r2SCAN+rVV10 gives ThIBr [P3m1] an average Th Bader charge of 1.34 e, an average I Bader charge of -0.63 e and an average Br Bader charge of -0.71 e.

r2SCAN meta-GGA gives Nb3V3Ir2 [R32] an average Nb Bader charge of 0.74 e, an average V Bader charge of 0.81 e and an average Ir Bader charge of -2.33 e.

r2SCAN+U+rVV10 gives RbInCrCl6 [C2] an occupation n_4p per Rb atom of 6.0, a normalized first moment of the occupied Rb 4p projected density of states about the VBM of -10.63 eV, an occupation n_5s per In atom of 0.8, a normalized first moment of the occupied In 5s projected density of states about the VBM of -8.11 eV, an occupation n_5p per In atom of 1.4 and an occupation n_3d per Cr atom of 4.6.

r2SCAN meta-GGA gives Li3Pb2PaS6 [C2/m] a shortest Li–S bond length of 2.55 Å, a shortest Pa–S bond length of 2.66 Å and a shortest Pb–S bond length of 2.94 Å.

r2SCAN meta-GGA predicts that Y5NiIr4 [P4/mmm] has a mean atoms-in-molecules (AIM) basin volume for Y of 14.0 Å³, a mean atoms-in-molecules (AIM) basin volume for Ni of 22.1 Å³ and a mean atoms-in-molecules (AIM) basin volume for Ir of 26.4 Å³.

r2SCAN meta-GGA predicts that La4PdN2 [Cmcm] has an average La Bader charge of 1.35 e, an average Pd Bader charge of -1.75 e and an average N Bader charge of -1.81 e.

r2SCAN meta-GGA predicts that Y2Ni3IrGa4 [P-4m2] has a CIELAB lightness L* of 79, a CIELAB a* (+ red, − green) of 1, a CIE b* of 5 and a chroma in the CIE L*a*b* colour space of 5.

r2SCAN meta-GGA predicts that FeIr2 [Cmcm] has a Fe 3d projected DOS at the Fermi level (states/eV per Fe atom) of 0.60 and an Ir 5d projected DOS at the Fermi level (states/eV per Ir atom) of 0.86.

r2SCAN+rVV10 gives CaF (calcium monofluoride) [P4/nmm] a ΔE_f of -3.17 eV/atom.

HSE06 hybrid DFT predicts that Ba4La3YTe8 [R-3m] has a calculated band gap of 0.00 eV.

r2SCAN meta-GGA predicts that Zr2TiPd4P4 [Pm] has a Fermi-level density of states of 0.12 per eV per atom.

r2SCAN meta-GGA predicts that RhTi3Se6 [R-3] has a ΔE_f of -1.17 eV/atom.

r2SCAN shifted to the HSE06 gap + spin-orbit coupling gives YIrH6 [R-3m] a long-wavelength refractive index of 2.50, a high-frequency dielectric constant of 6.27, a n(589 nm) of 2.63, a zero-frequency electronic birefringence Δn(0) of 0.061, an optical birefringence at 589 nm of 0.076 and an Abbe number (ν_d) of 15.

r2SCAN meta-GGA gives LiBa2B5O10 [P21/m] a single-crystal elastic constant C44 of 30.4 GPa, a single-crystal elastic constant C55 of 25.7 GPa, a single-crystal elastic constant C66 of 45.0 GPa, a single-crystal elastic constant C15 of 1.7 GPa, a single-crystal elastic constant C25 of -3.4 GPa and a single-crystal elastic constant C35 of 12.9 GPa.

r2SCAN+rVV10 shifted to the HSE06 gap predicts that SrCaZnSbAs [Cmc21] has a calculated energy difference ΔE (absorption onset minus band gap) of 0.51 eV, a direct-transition absorption onset at α = 10 × 10⁴ cm⁻¹ of 2.48 eV, a direct absorption coefficient at 589 nm of 2.6 per μm and a photovoltaic efficiency limit of a 0.5 μm film from direct optical transitions of 17.8 %.

r2SCAN meta-GGA gives RbPd2S3 [R-3m] a size of the S NMR quadrupolar coupling C_Q of 7.02 MHz and a position of the highest-frequency peak in the sulfur NQR spectrum of 3.73 MHz.